amorphous InGaZnO4, Zn atom (neighbours O at 1.97, 1.99, 2.01, 2.09 and 2.30 Å; nearest metal Ga at 2.95 Å; 2.18 Å from the defect) at interstitial H (charge +1; as a hydroxyl; nearest metals Zn at 2.2 Å, Zn at 2.4 Å, Zn at 2.7 Å, In at 2.7 Å and In at 2.9 Å)
functional: HSE06 ΔSCF on r2SCAN geometries
remark: not checked against measurements; a learned potential made the glass; without the cell's charged background, about 0.2 eV higher per unit of positive charge
Zn 2p XPS binding energy shift vs. the mean over Zn atoms in the defect-free film: 0.10 eV